Simulation summary

When interstitial hydrogen near the interface between SiO2 and Si(001) (1.2 Å deep in the Si from interface 1, bonds to 2 Si at charge +1 vs. 1 Si at charge -1) is calculated with HSE06 (remark: one site in one model; a metastable level; this method missed its lab check; includes rebonding), the vertical (Franck–Condon) transition level from charge state 0 to -1, above E_V of Si is 1.38 eV, the ionic relaxation energy in charge state -1 after a vertical transition from charge state 0 is 0.73 eV and the mass-weighted structural difference between the equilibrium geometries in charge states 0 and -1 is 6.1 amu^½ Å.

We ran ωB97X-D3(BJ) on Cu(acac) + H2O → CuH(acac)(OH) (oxidative addition, gas phase) (acac: acetylacetonate) and found that its atomic charge of Cu in the first reactant from Hirshfeld population analysis is 0.41 e, its length of the reacting O–H bond in the second reactant is 0.96 angstrom, its Mayer bond order in reactant 2 of the O–H bond involved in the reaction is 1.00 and its Hirshfeld charge on O in the second reactant is -0.33 e.

We ran HSE06 on Al on the Si site adjacent to Sc on the Si site in 4H-CSi in P63mc (4H polytype, charge -1, spin 1/2, on the hexagonal site of Si and the quasi-cubic site of Si, about Cs symmetry, nucleus: Si with 4 C at 1.85 to 1.91 Å, 3.36 Å from the atom with the most spin, mean of 2 alike) and found that its atomic spin population (Voronoi partitioning) is -0.001 electrons and its site-projected net spin of p character (PAW sphere) is -0.001 electrons.

We ran r2SCAN on an O atom (bonded to 1 In and 2 Ga; 2.79 Å from the defect) at an O vacancy holding one H (charge -1; as H on metal; the missing O was bonded to 1 In and 2 Ga; nearest metals In at 1.9 Å, Ga at 2.0 Å, Ga at 2.8 Å, Ga at 3.5 Å and Ga at 3.6 Å) in amorphous indium gallium oxide with an atomic In:Ga ratio of 1:5 (remark: such values missed their lab check; a learned potential made the glass; it may ionize in a larger cell; metals trap two of the electrons, and in HSE06 such forms are almost never as stable as charge +1) and found that its nuclear quadrupole coupling constant C_Q of ¹⁷O is 5.76 MHz and its electric-field-gradient (EFG) asymmetry η is 0.35.

When the reaction SiFI3* → SiI3* + F* on Ni/Si-terminated NiSi(010) (axes b < a < c) is calculated with harmonic transition-state theory on RPBE//rev-vdW-DF2 (remark: an adsorbate has partly split; it probably has a faster way to split; only an estimate, as no saddle converged; a reactant or product has no intact minimum), the log10 of the reverse rate constant in s⁻¹ at 300 °C, per site at unit coverages is -0.3.

When vacancy-assisted Cd migration in cubic Al3Sc in Pm-3m (on the Al sublattice, in a pair with one Al vacancy) is calculated with RPBE on r2SCAN geometries (remark: the same calculation in r2SCAN missed its lab check), the activation energy of diffusion at a fixed vacancy concentration is 0.91 eV.

When SiHCl3* ⟶ SiCl3* + H* on a 3.4 nm⁻² EtCp-precovered, Si-terminated CoSi2(111) surface (slab area 1.49 × 10⁻¹⁴ cm² per cell) is calculated with harmonic transition-state theory on optB88-vdW//rev-vdW-DF2 (remark: the same calculation in rev-vdW-DF2 missed its lab check on clean surfaces' barriers; the layer has a lower arrangement that the search missed; the barrier may be too high, as the path starts above the reactants' lowest state; the layer rearranges into a higher form than its reference, and a lower one may exist; the barrier may be too low, as DFT didn't follow the whole path; may be too fast, as any rise to the separated fragments isn't counted), the log10 of the rate constant of the forward reaction in s⁻¹ at 200 °C is -10.6, the log10 of the rate constant of the forward reaction in s⁻¹ at 300 °C is -6.6, the log10 of the rate constant of the forward reaction in s⁻¹ at 400 °C is -3.8 and the log10 γ (reaction probability per gas-phase collision with the surface, no blocking by the layer, 300 °C) is -17.9.

We ran HSE06 on Y on Zr's site next to a vacancy of O in HfZrO4 in Pc (an ordered alloy, in its lowest form at each charge) (remark: not checked against measurements) and found that its (2+/1+) CTL above the VBM is 0.43 eV, its pressure coefficient of ε(+2/+1) − E_V is -5 meV/GPa and its pressure derivative of the (+2/+1) level depth below the conduction-band minimum is 16 meV/GPa.

We ran RPBE on an O-Al2 dangling bond near the amorphous-Al2O3/monolayer-MoS2 heterointerface (2.1 Å into the amorphous Al2O3 from interface 2, total charge 0, reaction: O-H → bare O + H on a nearby anion) (remark: one path at one site in one model; not checked against measurements) and found that its energy of the initial state relative to the neutral passivated site alone is 0.04 eV, its energy of the transition state relative to the neutral passivated site alone is 1.43 eV and its energy of the final state relative to the neutral passivated site alone is 0.89 eV.

When a freestanding NW (wire axis ∥ [001], D = 1.51 nm) of orthorhombic Si2Ti in Cmcm (45 atoms/cell, cell formula Ti15Si30, 300 K, I ∥ wire axis) is calculated with r2SCAN (remark: not checked against measurements; magnetic here, unlike the bulk, perhaps spuriously), the ballistic conductance at E − E_F = -0.2 eV is 7.34 G₀, the ballistic conductance at E − E_F = -0.1 eV is 7.22 G₀, the ballistic conductance at E − E_F = +0.1 eV is 6.59 G₀ and the ballistic conductance at E − E_F = +0.2 eV is 9.05 G₀.

When a Zn atom (neighbours O at 1.86, 1.99 and 2.07 Å; H at 1.67 Å; nearest metal Zn at 2.56 Å; 1.67 Å from the defect) at an O vacancy holding two H (charge 0; as two H on metals; the missing O was bonded to 1 Ga and 3 Zn; nearest metals Zn at 2.0 Å, Ga at 2.2 Å, Zn at 2.3 Å, Zn at 2.3 Å and Ga at 3.3 Å) in amorphous gallium zinc oxide with an atomic Ga:Zn ratio of 1:2 is calculated with r2SCAN (remark: not checked against measurements; a learned potential made the glass; with the core hole its sign may differ), the initial-state Zn 1s core-level shift (CLS) from the mean Zn binding energy in the defect-free film is 0.87 eV and the initial-state Zn 1s core-level binding energy shift relative to the same atom in the defect-free structure is 0.63 eV.

We ran r2SCAN + T-matrix on a Co interstitial defect in corundum (Al2O3) (q = +1, 2 unpaired spins) (remark: not checked against measurements; the defect's scattering is probably a little low; a charged defect's resonance can depend on the cell's size; leaves out scattering by the defect's spin or reorientation) and found that its frequency of the lowest phonon-scattering resonance, sharp or broad, determined from scattering phase shifts is 5.3 THz.